Computed values

Crystal & Theory & Remark & Adsorption energy referenced to the isolated gas-phase atom (negative if bound) [eV] \\
\hline
isolated Zr adatom on Re(0001) & RPBE & the same calculation in r2SCAN+rVV10 missed its lab check on metal adatoms & -5.946 \\
single Pb adatom on clean InP(110) & HSE06+D3(BJ)//r2SCAN+rVV10 & the same calculation in r2SCAN+rVV10 missed its lab check on metal adatoms & -2.694 \\
isolated tantalum adatom on the (111) surface of gold subjected to 3% tensile biaxial strain & r2SCAN+rVV10 & this method missed its lab check on metal adatoms; a lower site may have been missed; the adatom is metastable, as it's lower once it enters or rearranges the surface & -4.918 \\
lone W adatom on the Sb-alloyed Ta(110) surface, with Sb in 25% of top-layer sites & RPBE & the same calculation in r2SCAN+rVV10 missed its lab check on metal adatoms; the adatom is metastable, as it's lower once it enters or rearranges the surface; the adatom is partly embedded, or the surface buckles under it; the added element's arrangement is assumed & -5.517 \\
lone Co adatom on the Ge-alloyed Al(111) surface, with Ge in 25% of top-layer sites & r2SCAN+rVV10 & this method missed its lab check on metal adatoms; the adatom is metastable, as it's lower once it enters or rearranges the surface; functionals disagree on its spin; the added element's arrangement is assumed & -3.273 \\
a single Pb adatom on bare RuAl(110) & rev-vdW-DF2 & the same calculation in r2SCAN+rVV10 missed its lab check on metal adatoms & -4.098 \\
In/Cl/Si(100)-(2×1) (single In adatom, one Cl per dimer atom) & r2SCAN+rVV10 & this method missed its lab check on metal adatoms; may depend on the cell and k-mesh & -1.721 \\
isolated Zn adatom on Rh(100) & RPBE & the same calculation in r2SCAN+rVV10 missed its lab check on metal adatoms & -1.710 \\